Computed values

With GGA-PBEsol, we obtain for ordered MgZn0.5Cd0.5PtO4 [No. 44] (-1% uniaxial strain parallel to [010]) a lowest optical phonon at the zone centre (negative if imaginary) of 107.3 cm⁻¹. With GGA-PBEsol, we obtain for CsRbCaH4 [I4mm] (+3% shear strain between [100] and [001]) an energy relative to the unstrained cell of 0.527 meV/atom and a shear stress of 0.263 GPa. With SG4, we obtain for Sc2CuIn [P4/mmm] a formation energy of -0.4 eV per atom. Calculations on AsGaIn3N3 [No. 156] with SCAN yield a volume of 17 Å³ per atom.